Formula	Symmetry	Case	Theory	Result
Fe₃CoP₄	#6	-	DFT-PBEsol	lattice parameter a 5.023 Å; lattice constant b 3.109 Å; lattice parameter c 5.618 Å
Sr4BiTe2Br	I4/mmm	-	DFT-r2SCAN	lattice parameter a 6.671 Å; lattice parameter c 13.49 Å
Ga₅AlAsSb₅	#6	B(Ga) center (site 5 of 5), 1 in 20	DFT-r2SCAN	lattice parameter a 7.386 Å; lattice constant b 4.265 Å; lattice parameter c 10.44 Å; doped-site bond distance d_avg, averaged over the 4 nearest neighbours 2.310 Å; volume change per atom -1.713 %
LiMn₂Rh₃	#123	-	DFT-r2SCAN	lattice parameter a 3.010 Å; lattice parameter c 8.765 Å; D_calc 8.896 g cm⁻³; mean nearest-neighbor separation 2.569 Å; average distance from Li to its 14 nearest neighbors 2.718 Å
Ca₃Au₄	#148	-	DFT-r2SCAN	lattice parameter a 13.73 Å; lattice parameter c 5.965 Å
BiBr	#2	Ge(Bi) center (site 3 of 4), 1 in 16	r2SCAN+D3(BJ)	lattice parameter a 4.238 Å; lattice constant b 7.076 Å; lattice parameter c 19.57 Å; doped-site bond distance d_avg, averaged over the 3 nearest neighbours 2.758 Å; volume change per atom -0.447 %
BaAgIn₆	#123	Pt(Ag) center, 1 in 4	DFT-r2SCAN	lattice parameter a 4.948 Å; lattice parameter c 9.003 Å; doped-site bond distance d_avg, averaged over the 8 nearest neighbours 2.820 Å; volume change per atom -1.229 %
Ir3Pt	P4/mmm	Ni substituting for Pt, 1 in 8	DFT-r2SCAN	lattice parameter a 2.724 Å; lattice parameter c 7.737 Å; doped-site bond distance d_avg, averaged over the 12 nearest neighbours 2.726 Å; volume change per atom -0.862 %